DFT results

RPBE//r²SCAN+rVV10 predicts that the removal of one surface atom as SiBr(g) on Si(111):H (one H per top Si atom) after 2.6 nm⁻² of the H is displaced by Br (simulation cell with a 1.15 nm² cross-section parallel to the surface) (remark: not checked against measurements; an upper bound) has an energy cost of removal at the easiest site found, with any ligands abstracted from the surface of 5.17 eV.